Calculations on PbSr2BaBr8 (Pmmm) with r2SCAN+rVV10 yield an electron effective mass along [100] of 0.75 m₀, an effective mass of electrons along the crystallographic b axis of 1.1 m₀ and an electron mass parallel to the c-axis of 14 m₀.
With r²SCAN, we obtain for parahilgardite (Ca2B5O9Cl·H2O) an electron effective mass at 10° from the a axis of 0.53 m₀, an effective mass of electrons (2° from the normal to the a–c plane) of 0.64 m₀ and an effective electron mass at 10° to the ab-plane normal of 0.66 m₀.
With r²SCAN, we obtain for kalistrontite (K2SrS2O8) a conduction-band effective mass parallel to the ab plane of 0.51 m₀ and an electron mass parallel to the c-axis of 0.52 m₀.
With r2SCAN+rVV10, we obtain for CuZnCl3 (C2/m) an effective mass of electrons along the crystallographic b axis of 0.34 m₀, an effective electron mass at 10° to the [101] direction of 0.40 m₀ and an effective electron mass at 23° to the [10−1] direction of 0.50 m₀.
With r²SCAN, we obtain for CeClF3 (C2/m) an electron effective mass at 6° from the a axis of 36 m₀.
With r²SCAN, we obtain for WZrBaN4 (P2_1/m) an effective mass of electrons along the crystallographic b axis of 0.78 m₀, a conduction-band effective mass at 17° from the c axis of 1.6 m₀ and an electron effective mass m* along a direction tilted 17° from the reciprocal axis a* of 3.5 m₀.
Calculations on ZrCdK2O4 (P2/m) with r²SCAN yield an electron effective mass at 3° from the a axis of 0.34 m₀, an effective mass of electrons along the crystallographic b axis of 0.41 m₀ and an effective electron mass at 3° to the ab-plane normal of 0.60 m₀.
Calculations on SrAgRbCl4 (P2_1/m) with r2SCAN+rVV10 yield a conduction-band effective mass at 13° from the c axis of 0.45 m₀, an effective mass of electrons along the crystallographic b axis of 0.46 m₀ and an electron effective mass m* along a direction tilted 13° from the reciprocal axis a* of 0.51 m₀.
With r2SCAN+rVV10, we obtain for PdAsS (Pbcn) an electron mass parallel to the c-axis of 1.1 m₀, an effective mass of electrons along the crystallographic b axis of 1.9 m₀ and an electron effective mass along [100] of 3.8 m₀.
With r2SCAN+rVV10, we obtain for C6H8ClNO3 (P2_1/c) an electron effective mass at 2° from the a axis of 5.1 m₀, an effective mass of electrons along the crystallographic b axis of 17 m₀ and an effective electron mass at 2° to the ab-plane normal of 45 m₀.
With r2SCAN+rVV10, we obtain for CaCl2F2 (C2/m) an effective electron mass at 10° to the [101] direction of 1.3 m₀, an effective mass of electrons along the crystallographic b axis of 4.4 m₀ and an electron effective mass at 23° from the a axis of 12 m₀.
With r2SCAN+rVV10, we obtain for DyNaTe2 (R-3m) a conduction-band effective mass parallel to the ab plane of 0.39 m₀ and an electron mass parallel to the c-axis of 0.62 m₀.
With r2SCAN+rVV10, we obtain for AsSF (P2_1/m) an effective mass of electrons along the crystallographic b axis of 0.27 m₀, an effective electron mass at 17° to the [101] direction of 0.92 m₀ and an effective electron mass at 13° to the [10−1] direction of 2.1 m₀.
With r2SCAN+rVV10, we obtain for AlYSrSe4 (P2_1/m) an effective electron mass at 2° to the [10−1] direction of 0.41 m₀, an effective electron mass at 14° to the [101] direction of 0.57 m₀ and an effective mass of electrons along the crystallographic b axis of 0.58 m₀.
With r2SCAN+rVV10, we obtain for C4H6FKN2O6S (P-1) an effective mass of electrons (18° from the normal to the a–c plane) of 7.7 m₀ and an effective electron mass at 10° to the [10−1] direction of 18 m₀.
With r2SCAN+U+rVV10, we obtain for Co2KSbCl8 (R-3) a conduction-band effective mass parallel to the ab plane of 7.8 m₀.
With r2SCAN+U, we obtain for FeNiNa2F7 (Imma) an effective mass of electrons along the crystallographic b axis of 49 m₀.
Calculations on Sn3SrS4 (Pm) with r2SCAN+rVV10 yield an effective mass of electrons along the crystallographic b axis of 0.24 m₀, an electron effective mass m* along a direction tilted 8° from the reciprocal axis a* of 0.29 m₀ and a conduction-band effective mass at 8° from the c axis of 0.46 m₀.
Calculations on BaMnP2O7 (P21/c) with r2SCAN+U yield an effective electron mass at 5° to the [10−1] direction of 0.58 m₀, an electron effective mass m* along a direction tilted 23° from the reciprocal axis a* of 0.64 m₀ and an effective mass of electrons along the crystallographic b axis of 0.67 m₀.
With r2SCAN+rVV10, we obtain for SbF3 (Pnma) an electron mass parallel to the c-axis of 1.1 m₀, an effective mass of electrons along the crystallographic b axis of 4.9 m₀ and an electron effective mass along [100] of 12 m₀.
Calculations on Ag3C2O6 (P-1) with r2SCAN+rVV10 yield an effective electron mass at 3° to the [111] direction of 0.44 m₀, an effective electron mass at 32° to the [110] direction of 8.0 m₀ and an effective electron mass at 12° to the [1−10] direction of 21 m₀.
Calculations on Rb2BaNpO5 (Immm) with r²SCAN yield an electron effective mass along [100] of 1.9 m₀ and an effective mass of electrons along the crystallographic b axis of 4.6 m₀.
Calculations on AgFeSe2O8 (C2/m) with r2SCAN+U yield an electron effective mass along [100] of 4.6 m₀ and an effective mass of electrons along the crystallographic b axis of 10 m₀.
Calculations on Pb2As3O6Cl (Pnma) with r2SCAN+rVV10 yield an electron effective mass along [100] of 0.97 m₀, an effective mass of electrons along the crystallographic b axis of 1.2 m₀ and an electron mass parallel to the c-axis of 1.6 m₀.